BaCuBi in P-6m2, No. 187 was studied in mBEEF, where its DOS within ~0.4 eV of E_F equals 0.240 states/eV per atom.
C at the S position (C_S) in V5S4 in I4/m, No. 87 (sublattice concentration 1/12) was studied in mBEEF, where its DOS within ~0.4 eV of E_F equals 0.590 states/eV per atom.
Within r²SCAN, Nb at the Ir position (Nb_Ir) in rutile IrO2 (sublattice concentration 1/8) (remark: doubtful) is found to have a substitution energy E_sub of -5.74 eV.
A neutral vacancy on the Te sublattice (V_Te) in SnPtS3Te in P3m1, No. 156 (24 atoms per supercell) was studied in HSE, where its DOS within ~0.4 eV of E_F equals 0.216 states/eV per atom.